Computed values

| Compound | System | Method | Remark | Isotropic ⁹⁹Tc hyperfine coupling a [MHz] | Axial ⁹⁹Tc hyperfine coupling b (A∥ = a + 2b) [MHz] |
|---|---|---|---|---|---|
| AlN (aluminum nitride) | aluminum-site technetium (TcAl), charge -2, spin 2, about Cs symmetry, nucleus: Tc with 4 N at 2.13 to 2.28 Å, part of the defect and with the most spin | r2SCAN on HSE06 geometries | transition-metal guests' couplings missed their lab check; the orbital term is left out, and may be large | -133 | 24.4 |